Calculated properties

The (100) surface plane of CeIrSi3 (I4mm) was studied in DFT (r2SCAN), where its work function equals 4.04 eV. Within DFT-PBEsol, the (101) surface of Rh2As (Pnma) is found to have a work function of 4.93 eV. The (105) surface plane of Sc5As4Te (Immm) was studied in r²SCAN+rVV10, where its work function equals 3.83 eV. Within DFT (r2SCAN), the (110) surface plane of Pd2AgAl (P4/mmm) is found to have a work function of 4.55 eV. Within DFT (r2SCAN), the (116) surface plane of CaAl2Ge2 (I4/mmm) is found to have a work function of 3.78 eV. The (130) surface plane of VCr2C2 (Cmcm) was studied in r²SCAN+rVV10, where its work function equals 4.46 eV. Within r²SCAN+rVV10, the (02-21) surface of Sc2RuZn3 (R-3m) is found to have a work function of 3.83 eV. Within r²SCAN+rVV10, the (010) surface plane of YAu (Cmcm) is found to have a work function of 3.45 eV. The (010) surface of BiCuS (Pnma) was studied in DFT (r2SCAN), where its work function equals 4.51 eV. The (010) surface plane of Ta3W2Os (Cmmm) was studied in DFT (r2SCAN), where its work function equals 4.68 eV. The (112) surface of Li2Mg2Ag5 (I4/mmm) was studied in DFT (r2SCAN), where its work function equals 3.73 eV. The (103) surface plane of SrTh2As3 (Immm) was studied in r²SCAN+rVV10, where its work function equals 3.00 eV. The (001) surface plane of orthorhombic SrRuO3 was studied in DFT (r2SCAN), where its work function equals 4.33 eV. When SrRuO3 (perovskite, Pnma) is measured, the work function is 5.2 eV. Within DFT (r2SCAN), the (110) surface plane of Mo9NiSi6 (I-42m) (spin polarization neglected) is found to have a work function of 4.65 eV. Within DFT (r2SCAN), the (01-12) surface plane of Nb2C (P-3m1) is found to have a work function of 3.63 eV. Within r²SCAN+rVV10, the (111) surface of SrMg6Al2 (P4/mmm) is found to have a work function of 3.66 eV.